Simulation summary

Compound; Space group; Case; Functional; Remark; Result
CoPdPt; P3m1; -; EAM (force field); -; "elastic constant C44 61.69 GPa; Poisson's ratio (Hill average) 0.366; longitudinal speed of sound in a polycrystal 4.768 km/s; transverse speed of sound in a polycrystal 2.190 km/s; elastic Debye temperature 307.5 K"
Pb2ZrNbO6; P4mm; -; TPSS; doubtful: it includes the strain energy of another functional's geometry; energy relative to the Fm-3m structure -10.60 meV/atom
LaTaO4 (lanthanum tantalate); Pmn21; -; LDA; doubtful: it includes the strain energy of another functional's geometry; formation energy -3.33 eV/atom
SbSeS; C2/m; -; vdW-DF-C09; -; electron effective mass 0.24 m_e
BeZnSeTe; P3m1; -; PBE+D3(BJ); -; calculated band gap 1.45 eV
Pb2BiTaO6; P4/mmm; -; LAK; doubtful: it includes the strain energy of another functional's geometry; formation energy -1.75 eV/atom
TiV2NbO8; C2/m; +1% biaxial strain in the (010) plane; PET-OMat-S (machine-learned potential); -; "energy relative to the unstrained cell 1.897 meV/atom; mean in-plane stress, positive in tension 2.748 GPa"
Ga3P2N; Cc; uniaxial strain ε = -0.8% along [010]; SevenNet-l3i5 (machine-learned potential); -; volume 17.2 Å³/atom
Sc3InAl2N6; P3m1; at 4 gigapascals; HSEsol; -; calculated smallest direct gap 2.448 eV
In2AlP3; P3m1; -1% biaxial strain in the (11-20) plane; LDA; -; calculated band gap 0.89 eV
Si2GeO6; C2; uniaxial strain ε = +0.5% along [010]; SevenNet-0 (machine-learned potential); -; volume 13.8 Å³/atom
Li4SnH4; I4/m; -; SevenNet-l3i5 (machine-learned potential); "doubtful: it relaxed to a cell whose proportions differ from the given one's by over 8%; without LO-TO splitting"; highest zone-center phonon 1159 cm-1
ThPt2Si2; P4/nmm; (001) in-plane biaxial strain of -3%; CHGNet 0.3.0 (machine-learned potential); -; volume 17.9 Å³/atom
Li2PtOsO6; R-3; (0001) plane strained biaxially by -3%, remaining dimensions unchanged; GGA-PBE; doubtful; energy relative to the unstrained cell 21.63 meV/atom
CaSr3O8; R-3; -; SevenNet-l3i5 (machine-learned potential); -; formation energy -1.86 eV/atom
Cd2SSe; P3m1; -; CHGNet 0.3.0+D3(BJ) (machine-learned potential); -; volume 26.9 Å³/atom